First-principles data

With HSE06//r2SCAN+rVV10, we obtain for the reaction H(surface) + HF(g) → F(surface) + H2(g) on H-passivated Si(110) (one H per top Si atom) in which 7.2 H/nm² have been swapped for F (1.25 nm² cell) (remark: r2SCAN+rVV10 missed its lab check on metals) an average reaction energy from zero to this coverage of -0.77 eV and a mean ΔE_rxn from 4.8 nm⁻² up to this coverage of -0.69 eV.
Calculations on the reaction NH2(surface) + 1/2 Br2(g) → Br(surface) + 1/2 N2(g) + H2(g) on restructured a-Si3N4 with NH2 and NH groups after substituting Br for 1.7 NH2 groups per nm² (1.16 nm² cell) with rev-vdW-DF2//r2SCAN+rVV10 (remark: not checked against measurements; its edge-sharing tetrahedra may be unusually reactive; one patch of a glass that a learned potential made) yield an average reaction energy from zero to this coverage of -0.04 eV.
Calculations on the reaction O(surface) + 2 HF(g) → 2 F(surface) + H2O(g) on restructured clean m-HfO2(001) after substituting 2 F for each of 11.4 O atoms per nm² (1.05 nm² cell) with HSE06//r2SCAN+rVV10 (remark: not checked against measurements; a rebuilt layer, which a real surface needn't reach) yield an average reaction energy from zero to this coverage of -1.69 eV and a mean ΔE_rxn from 8.5 nm⁻² up to this coverage of -1.20 eV.
Calculations on the reaction H2O(g) → O(surface) + H2(g) on clean Al(110) surface after uptake of 1.1 O atoms/nm² (0.90 nm² cell) with RPBE//r2SCAN+rVV10 (remark: r2SCAN+rVV10 missed its lab check) yield an average reaction energy from zero to this coverage of -1.22 eV.
Calculations on the reaction S(g) → S(surface) on clean Cu(110) surface after uptake of 16.7 S atoms/nm² (0.72 nm² cell) with rev-vdW-DF2//r2SCAN+rVV10 (remark: r2SCAN+rVV10 missed its lab check; a rebuilt layer, which a real surface needn't reach) yield an average reaction energy from zero to this coverage of -4.03 eV.